Computed values

When Hf substituting for Ti in TiMoS4 [P-6m2] (1 in 4) is calculated with PBE+D3(BJ), the density of electronic states g(E) within roughly 0.4 eV on either side of the Fermi level is 0.204 states/eV per atom.
When a (11-20)-oriented CdHgSTe surface [P3m1, trigonal] (8.7 Å film) is calculated with DFT (r2SCAN) (remark: doubtful: it includes the strain energy of another functional's geometry), the surface energy per unit area is 0.15 J/m².
When a (010)-oriented SnGeN2 surface [Ima2, orthorhombic] (11.7 Å film) is calculated with DFT (PBE), the EA is 3.78 eV.
We ran PET-MAD-S 1.6 (machine-learned potential) on the (11-20) surface of InGaAlP3 [P3m1] (5.9 Å film) and found that its surface energy per unit area is 0.87 J/m².
We ran DFT (LDA) on a neutral O vacancy (V_{O}) (site 2 of 6) in HfZr3O8 [Pmm2, orthorhombic] (24-atom cell) and found that its average outward displacement of the defect's nearest neighbors is -0.050 Å and its largest displacement magnitude among host-lattice atoms is 0.141 Å.
We ran DFT (PBEsol) on a (001)-oriented PdNiGe surface [P4/nmm, tetragonal] (18.9 Å film) and found that its calculated Eg is 0.00 eV.
When an As-on-Ge substitution (As_{Ge}) (site 4 of 4) in Si3CGe2 [Cm, monoclinic] (25% As) is calculated with DFT (PBEsol), the density of electronic states g(E) within roughly 0.4 eV on either side of the Fermi level is 0.194 states/eV per atom.
When the (11-20) surface of LaHg2 [P6/mmm] (7.5 Å film) is calculated with DFT (PBEsol), the surface energy per unit area is 1.00 J/m².
We ran DFT (PBEsol) on TaPtAl2 [Pmc21, orthorhombic] and found that its lattice parameter a is 4.531 Å, its b is 5.671 Å, its length of lattice vector c is 4.870 Å, its mass density is 11.41 g/cc, its mean NN distance is 2.715 Å and its shortest nearest-neighbor distance is 2.690 Å.
We ran GFN1-xTB (tight binding) on Al6PAs5 [Pm, monoclinic] and found that its average volume per atom is 21.6 Å³/atom.
We ran PET-OMat-S (machine-learned potential) on a Cd-on-Gd substitution (Cd_{Gd}) in GdBi2O4I [P4/mmm, tetragonal] (1 in 4) and found that its energy of substitution is 6.88 eV.
When a (11-20)-oriented InAl3N4 surface [P3m1, trigonal] (8.0 Å film) is calculated with DFT (LDA), the E_vac − E_VBM is 5.64 eV.
We ran DFT (PBEsol) on B substituting for N (next to 6 Ti) in Ti3CrN4 [P4/mmm] (1 in 16) and found that its energy of substitution is 2.90 eV.
When Bi substituting for S (site 2 of 2) in WSeS [P-6m2] (1 in 12) is calculated with vdW-DF (remark: doubtful), the total spin magnetic moment of the cell is 0.911 μB.
When wolframite-type ScTaO4 is calculated with DFT (PBEsol), the avg. distance from Sc to its 6 NNs is 2.111 Å.
We ran DFT (PBEsol) on AlGaB2As4 [P-42m, tetragonal] (remark: doubtful: the cell and its end members may not have kept one structure) and found that its excess enthalpy over a mechanical mixture of P-43m Al3GaAs4 and P-43m GaB3As4 is 84.46 meV/atom.